DFT results

When Li15Mn4O(PO4)3P4 [No. 111] (transition: Néel) is calculated with HSE06 fit to orders, the mean-field Néel temperature by the fit to orders in HSE06 is 1164 K, the Curie-Weiss temperature by the fit to orders in HSE06 is -2123 K, the magnon bandwidth by the fit to orders in HSE06 is 120 meV and the magnon speed by the fit to orders in HSE06 is 33.7 km/s.

When Li6Mn2ON2S [No. 7] (transition: Néel) is calculated with HSE06 fit to orders, the mean-field Néel temperature by the fit to orders in HSE06 is 2357 K, the Curie-Weiss temperature by the fit to orders in HSE06 is -3691 K, the magnon bandwidth by the fit to orders in HSE06 is 239 meV and the magnon speed by the fit to orders in HSE06 is 65.1 km/s.

When Fe2MoO6 [Cc] (transition: Néel) is calculated with HSE06 fit to orders, the mean-field Néel temperature by the fit to orders in HSE06 is 548 K, the Curie-Weiss temperature by the fit to orders in HSE06 is -555 K, the magnon bandwidth by the fit to orders in HSE06 is 84 meV and the magnon speed by the fit to orders in HSE06 is 14.2 km/s.

We ran HSE06 fit to orders on Cu2NiCl6 [C2/m] (transition: Néel) and found that its mean-field Néel temperature by the fit to orders in HSE06 is 59 K, its Curie-Weiss temperature by the fit to orders in HSE06 is 47 K, its magnon bandwidth by the fit to orders in HSE06 is 52 meV and its magnon speed by the fit to orders in HSE06 is 2.3 km/s.

When AlRuO4 [I41md] (transition: Néel) is calculated with HSE06 fit to orders, the mean-field Néel temperature by the fit to orders in HSE06 is 279 K, the Curie-Weiss temperature by the fit to orders in HSE06 is -456 K, the magnon bandwidth by the fit to orders in HSE06 is 44 meV and the magnon speed by the fit to orders in HSE06 is 13.3 km/s.

When NaCu2O2 [No. 12] (transition: Néel) is calculated with HSE06 fit to orders, the mean-field Néel temperature by the fit to orders in HSE06 is 45 K, the Curie-Weiss temperature by the fit to orders in HSE06 is 40 K, the magnon bandwidth by the fit to orders in HSE06 is 45 meV and the magnon speed by the fit to orders in HSE06 is 2.3 km/s.

We ran HSE06 fit to orders on Cr2Mo4O9 [No. 165] (transition: Néel) and found that its mean-field Néel temperature by the fit to orders in HSE06 is 2125 K, its Curie-Weiss temperature by the fit to orders in HSE06 is -1734 K, its magnon bandwidth by the fit to orders in HSE06 is 392 meV and its magnon speed by the fit to orders in HSE06 is 41.4 km/s.